Within DFT (r2SCAN), the point defect Co_Ni (next to 8 Fe and 4 Mn) in Mn₃Fe₆PdNi₂ (space group P4mm, tetragonal) (substitution level 1/8) is found to have a lattice parameter a of 3.687 Å, a cell parameter along the c axis of 11.22 Å, a mean dopant-site bond length (CN = 12) of 2.626 Å and a ΔV_atom/V_atom of 0.234 %.

The point defect Sb_S (next to 1 Ag, 1 Ge and 2 Rh) in AgRhGeS₄ (space group Imma, orthorhombic) (substitution level 1/16) was studied in hybrid DFT (HSE06) (remark: doubtful), where its total spin moment per cell equals 0.500 Bohr magnetons and its max. atomic spin moment ms equals 0.074 Bohr magnetons.

S substituting for B in WB (space group C2/c) (1 in 14) was studied in DFT (PBEsol), where its substitution energy E_sub equals 3.90 eV.

the La₄YAu₅ (1 1 0) surface (space group P4/mmm, tetragonal) (10.4 Å thick) was studied in DFT (PBEsol), where its calculated bandgap energy equals 0.00 eV.

In substituting for Cu in Ag2CuAlSe4 (space group I-4) (1 in 4) was studied in DFT (r2SCAN), where its substitution energy E_sub equals -1.84 eV.

The point defect Pt_Fe in ScFe₄P₂ (space group P4₂/mnm, tetragonal) (substitution level 1/16) was studied in PBEsol+DMFT, where its maximum long-time d-shell magnetic moment in the paramagnetic phase equals 1.332 Bohr magnetons and its maximum equal-time d-shell moment equals 2.132 Bohr magnetons.

Within vdW-DF2, a nanosheet of Pt₄S₃Se₅ (remark: doubtful) is found to have an electron affinity χ of 4.54 eV.

Within hybrid DFT (HSE06), the Ta₂Se₃ (1 1 0) surface (space group P2₁/m, monoclinic) (11.9 Å thick) is found to have a calculated bandgap energy of 0.23 eV.

Within DFT (PBEsol), Hf substituting for La in BaLa2RuO6 (space group R-3) (1 in 8) is found to have a lattice parameter a of 6.191 Å, a cell parameter along the c axis of 13.78 Å, a mean dopant-site bond length (CN = 6) of 2.124 Å and a ΔV_atom/V_atom of -1.899 %.

A neutral S vacancy (site 3 of 6) in Nb2Pt3S6Se4 (space group P3m1) (45-atom cell) was studied in HSE06+D3(BJ), where its mean density of states in a window of roughly ±0.4 eV centred on EF equals 0.270 states/eV per atom.

Experimentally, bulk Cr2N (P-31m) has a band gap of 0 eV (metallic, no gap). the β-Cr₂N (101̄0) surface (4.1 Å thick) was studied in DFT (PBEsol), where its calculated bandgap energy equals 0.00 eV.

The point defect Ti_Nb (site 2 of 2) in MgGeNb₂O₈ (space group Cm, monoclinic) (substitution level 1/8) was studied in DFT (PBEsol) (remark: doubtful), where its total spin moment per cell equals 0.973 Bohr magnetons.